crystal	space group	system	theory	remark	full width at half maximum of the emission band at 0 K for hole capture at charge +1 [eV]
monoclinic HfO<sub>2</sub>	P2<sub>1</sub>/c	point defect Ru<sub>i</sub>, overall spin moment 2 μB when the defect charge is +2, 1 μB when it is +1	HISS	the spin is unsure; the host also self-traps holes; such values missed their lab check	0.53